Computed values

* tetragonal Al2GaYN4 (space group P-42m, #111): DFT-LDA harmonic mean of the directional hole effective masses 1.627 m_e
* monoclinic PdTeSe (space group C2/m, #12): RPBE near-Fermi-level density of states (DOS, window half-width ≈ 0.2 eV) 0.459 states/eV per atom